Compound	Theory	Theoretical band gap minus the self-trapped hole level depth [eV]
βII-Li3VO4	derived from HSE06, and from the study of self-trapping (r2SCAN, with the carrier's self-interaction removed)	3.98